Computed values

Task: estimate the DFT (PBEsol) result for GaScInN3 in P2/m.
Answer: bulk elastic modulus 158 GPa

Task: estimate the r2SCAN+D3(BJ) result for ordered Sn0.8Si0.2S0.8Se1.2 in P3m1.
Answer: conduction-band effective mass 0.55 mₑ

Task: estimate the DFT (PBEsol) result for TaGa in Cmcm.
Answer: electronic density of states near the Fermi level (within about 0.2 eV) 0.222 states/eV per atom and average band velocity magnitude at EF 5.238 10⁵ m/s

Task: estimate the hybrid DFT (HSE06) result for HfTaIr4Zn2 in P4/mmm.
Answer: computed band gap 0.00 eV

Task: estimate the DFT (r2SCAN) result for Mg4MoTeO10 in Amm2.
Answer: conduction-band effective mass 3.15 mₑ

Task: estimate the DFT (PBEsol) result for CaCuAl in P-62m.
Answer: heat of formation -0.24 eV atom⁻¹

Task: estimate the DFT (r2SCAN) result for Ti3Mo2Pt in P4/mmm.
Answer: volume 15.7 Å³ per atom

Task: estimate the DFT (r2SCAN) result for Zr6NiGa2 in P-62m.
Answer: mass density 6.893 g/cm^3, mean nearest-neighbour distance 2.779 Å, lattice parameter a 7.820 Å, c lattice constant 3.391 Å and average distance from Ga to its 11 nearest neighbors 3.020 Å